DFT-PBEsol predicts that Sn3PbCd4S8 (space group No. 25) has an energy of mixing from Pb5Sn3S8 and Cd5Sn3S8 in the Pmm2 structure of 5.404 meV/atom.

DFT (LDA) gives Cd2Pb3Sn3S8 (space group Pmm2) (remark: doubtful: it includes the strain energy of another functional's geometry) an energy of mixing from Pb5Sn3S8 and Cd5Sn3S8 in the Pmm2 structure of 17.12 meV/atom.

revM06 predicts that Cd3Pb2Sn3S8 (space group Pmm2) (remark: doubtful: it includes the strain energy of another functional's geometry) has an energy of mixing from Pb5Sn3S8 and Cd5Sn3S8 in the Pmm2 structure of 41.20 meV/atom.